Calculated properties

Task: estimate the BEEF-vdW result for Ga2NAs (Pm).
Answer: density of states within about 0.4 eV of the Fermi level 0.096 states/eV per atom

Q: What does PBEsol give for a neutral vacant As site (next to 3 Cu) in Ag1 As2 Cu1 Sr2 (P$\bar{6}$m2) (24-atom cell, chemical potentials of the pure elements)?
A: The defect formation energy is 3.6 eV.

Task: estimate the HSE06 result for Bi3 Cu1 O6 (P2/m).
Answer: energy of formation -0.9 eV/atom

Task: estimate the HSE06 result for the As1 Li2 S4 Tl1(100) surface (I$\bar{4}$2m) (16.5-Å-thick slab).
Answer: mean distance to the nearest neighbour 2.369 Å, distance between the film's outermost nuclei 15.65 Å and shortest distance between two atoms 2.138 Å

Task: estimate the PBEsol result for a neutral Nb vacancy (8-fold site) in Nb2Te3 (P21/m) (30-atom cell) (remark: doubtful: it relaxed to a cell whose proportions differ from the given one's by over 8%).
Answer: density of states within about 0.4 eV of the Fermi level 0.537 states/eV per atom

Task: estimate the HISS+SOC result for Cs3H2F (Immm).
Answer: calculated band gap 4.2 eV

Task: estimate the PBEsol result for a neutral vacant S site (site 8 of 9) in a sheet of Mo3 S9 Se1 W2 (cell size N$_{atoms}$ = 30) (remark: doubtful).
Answer: electron affinity 4.6 eV

Task: estimate the LDA result for Hf1 Pt1 Se6 Sn1 (Cm).
Answer: calculated smallest direct gap 0.991 eV

Task: estimate the PBEsol+DMFT result for the Al1 Mn1 Pt2(110) surface (P4/mmm) (4.0-Å-thick slab) (remark: not the ground state).
Answer: largest lasting moment of a d shell in the paramagnet 4.099 μB and largest instantaneous moment of a d shell 4.173 μB

Q: What does PBEsol give for TiPt2Al (P4/mmm)?
A: The elastic constant C13 is 187.8 GPa, the elastic constant C33 is 282.7 GPa, the elastic constant C44 is 117.1 GPa, the Poisson's ratio (Hill average) is 0.338, the longitudinal speed of sound in a polycrystal is 4.856 km/s and the transverse speed of sound in a polycrystal is 2.401 km/s.

Task: estimate the LDA result for neutral interstitial O in C1 Cr1 Mn2 (Cmcm) (cell size N$_{atoms}$ = 24).
Answer: density of states within about 0.4 eV of the Fermi level 0.907 states/eV per atom

Task: estimate the PBEsol+DMFT result for an Al substitutional on Zn (site 1 of 4) in Nb1 Ti3 Zn8 (P3m1) (1-in-24 replacement).
Answer: largest lasting moment of a d shell in the paramagnet 0.784 μB and largest instantaneous moment of a d shell 1.854 μB